compound  symmetry  functional  heat of formation [eV/atom]
ordered W0.5Mo0.5S2  P21/m, no. 11  PBE+D3(BJ)  -0.79